First-principles data

## gold monoiodide (AuI) (No. 67), S(I) defect, 1 out of 16
r2SCAN+rVV10 results
remark: doubtful: it includes the strain energy of another functional's geometry
energy of substitution: 1.1 eV

## NpAsS (P4/nmm), (100) surface, 3.8 Å film
HSE06 results
remark: doubtful
calculated bandgap: 0.4 eV

## Zr3Te (No. 123)
SevenNet-0 (machine-learned potential) results
remark: without LO-TO splitting
highest optical phonon frequency at Γ: 160 cm^-1

## CsInBr3 (P-1), (110) surface, 8.4 Å film
r²SCAN results
nearest-neighbor distance averaged over all atoms: 2.822 Å
distance between the top and bottom atomic planes of the slab: 6.639 Å
shortest interatomic contact: 2.577 Å

## germanium (Ge) (No. 96), (100) slab, H-capped slab of thickness 14.8 Å
LAK results
VBM depth below vacuum: 5.1 eV

## Cr2Ir9Ni (No. 123), neutral Cr(Ir) defect (site 3 of 4), 48-atom cell, chemical potentials of the pure elements
PET-OMat-S (machine-learned potential) results
formation energy E_f: 0.1 eV

## Cu10Sn3 (P63/m)
MS0 results
remark: doubtful: it includes the strain energy of another functional's geometry
formation energy from the elements: 0.0 eV per atom

## Cs2TiF4Cl2 (No. 12), S(Cl) defect, 1 out of 8
r2SCAN0 results
calculated HOMO-LUMO gap: 3.181 eV
net spin magnetisation per cell: 1 μB
largest local spin magnetic moment μ_spin: 0.682 μB